amorphous InGaZnO4 (cooled at 270 K/ps), O atom (bonded to 1 In, 2 Ga and 1 Zn; to 1 In, 1 Ga and 1 Zn without the defect; 2.71 Å from the defect) at an O vacancy holding two H (charge 0; as two H on metals; the missing O was bonded to 1 In, 1 Ga and 2 Zn; nearest metals Ga at 1.9 Å, Zn at 2.1 Å, Zn at 3.1 Å, In at 3.3 Å and In at 3.4 Å); r2SCAN (remark: not checked against measurements; a learned potential made the glass; includes a lasting rearrangement of the glass; with the core hole its sign may differ); initial-state O 1s binding-energy shift (relative to its element's mean in the defect-free film): 0.03 eV; initial-state O 1s binding-energy shift (relative to the same atom without the defect): -0.19 eV